Calculated properties

ScCoC2 [P4/nmm] was studied in HISS, where its theoretical energy gap equals 0.0 eV.
Within r2SCAN, MnAl12 [Im-3] is found to have a density of states N(E) averaged over approximately E_F ± 0.4 eV of 0.275 states/eV per atom.
Mg3Pd4As [C2/m] was studied in r2SCAN, where its lattice parameter a equals 7.729 Å, its b equals 4.457 Å, its lattice constant c equals 7.688 Å, its density ρ equals 7.636 g cm⁻³, its mean nearest-neighbour (NN) spacing equals 2.703 Å and its mean bond length at the As site for 8-fold coordination equals 2.709 Å.
LaNiO2 [P4/mmm] was studied in MVS, where its density of states N(E) averaged over approximately E_F ± 0.4 eV equals 0.195 states/eV per atom, its electron spin polarization in an energy window around E_F equals 7.45 % and its maximum site-projected spin moment equals 0.821 μ_B.